Calculated properties

Ti2Ir3Rh3 (P-6m2), Ta substituting for Ti (site 2 of 2), 1 in 6 by r²SCAN → D(E) averaged from about 0.4 eV below to about 0.4 eV above E_F 0.732 states/eV per atom
SnAg (P63/mmc) by HSE → D(E) averaged from about 0.4 eV below to about 0.4 eV above E_F 0.341 states/eV per atom
CaZn2Sn2 (P4/nmm) by HSE → D(E) averaged from about 0.4 eV below to about 0.4 eV above E_F 0.185 states/eV per atom
La4PdAg3 (P4/mmm) by HSE12 → D(E) averaged from about 0.4 eV below to about 0.4 eV above E_F 0.655 states/eV per atom
Ru11Rh3 (P3m1), substitutional gold on the ruthenium site (Au_Ru) (site 5 of 11), Au doping level: 9.09% by rev-vdW-DF2 → D(E) averaged from about 0.4 eV below to about 0.4 eV above E_F 0.981 states/eV per atom
Mo3Ru5 (P-6m2) by TM → D(E) averaged from about 0.4 eV below to about 0.4 eV above E_F 0.957 states/eV per atom
ZrZn2Al5 (P-1) by DFT-LDA → D(E) averaged from about 0.4 eV below to about 0.4 eV above E_F 0.312 states/eV per atom
UBiTe (P4/nmm), neutral interstitial hydrogen atom (H_i), 24 atoms/cell by DFT-LDA → D(E) averaged from about 0.4 eV below to about 0.4 eV above E_F 2.304 states/eV per atom, spin polarization near E_F 86.40 %, net spin magnetic moment per cell 20.13 μB, largest atomic spin magnetic moment 2.375 μB
Mg6Y2Zr (P6/mmm), neutral Mg vacancy, 27-atom cell by HISS → D(E) averaged from about 0.4 eV below to about 0.4 eV above E_F 0.680 states/eV per atom
CaYPd5Si2 (P4/mmm), substitutional scandium on the yttrium site (Sc_Y), 1 in every 4 substituted by HSE → D(E) averaged from about 0.4 eV below to about 0.4 eV above E_F 0.375 states/eV per atom
YNi4B (P6/mmm) by TPSS → D(E) averaged from about 0.4 eV below to about 0.4 eV above E_F 0.568 states/eV per atom
NiAs-type ScTe (P63/mmc), substitutional magnesium on the scandium site (Mg_Sc), Mg doping level: 5.56% by OFR2 → D(E) averaged from about 0.4 eV below to about 0.4 eV above E_F 0.777 states/eV per atom
ZrTiTa2Si8 (Pmm2) by r²SCAN → D(E) averaged from about 0.4 eV below to about 0.4 eV above E_F 0.373 states/eV per atom
LaNi2In (P63/mmc), substitutional strontium on the lanthanum site (Sr_La), 1 in every 8 substituted by HSE → D(E) averaged from about 0.4 eV below to about 0.4 eV above E_F 0.539 states/eV per atom
MnPd6Al (P4/mmm), neutral manganese on the palladium site (Mn_Pd) (next to 4 Mn and 8 Pd), 32 atoms/cell by GGA-PBEsol → D(E) averaged from about 0.4 eV below to about 0.4 eV above E_F 0.716 states/eV per atom, spin polarization near E_F 16.94 %, net spin magnetic moment per cell 20.44 μB, largest atomic spin magnetic moment 3.836 μB
GaAl2C (P63/mmc), Si substituting for Ga, 25% Si by vdW-DF3-opt1 → D(E) averaged from about 0.4 eV below to about 0.4 eV above E_F 0.216 states/eV per atom
ZrSb (Cmcm) by r²SCAN → D(E) averaged from about 0.4 eV below to about 0.4 eV above E_F 0.576 states/eV per atom
ScTiCu4Al2 (P4/mmm), substitutional silicon on the aluminum site (Si_Al) (14-fold site), 1 in every 8 substituted by HSE → D(E) averaged from about 0.4 eV below to about 0.4 eV above E_F 0.227 states/eV per atom
TiAu9 (C2/m) by GGA-PBEsol → D(E) averaged from about 0.4 eV below to about 0.4 eV above E_F 0.456 states/eV per atom
Ti4O5 (I4/m) by r²SCAN → D(E) averaged from about 0.4 eV below to about 0.4 eV above E_F 0.481 states/eV per atom
LaPdGa2Al4 (P4/mmm), substitutional copper on the palladium site (Cu_Pd), 1 in every 4 substituted by HSE → D(E) averaged from about 0.4 eV below to about 0.4 eV above E_F 0.177 states/eV per atom
Au3Cu2Ge (P4/mmm), substitutional lead on the germanium site (Pb_Ge), 1 in every 4 substituted by r2SCAN+SOC → D(E) averaged from about 0.4 eV below to about 0.4 eV above E_F 0.311 states/eV per atom
Sc4AgZnGa2 (R-3m) by r2SCAN+D3(BJ) → D(E) averaged from about 0.4 eV below to about 0.4 eV above E_F 0.648 states/eV per atom
CaCu3S3 (R-3) by HSE → D(E) averaged from about 0.4 eV below to about 0.4 eV above E_F 0.469 states/eV per atom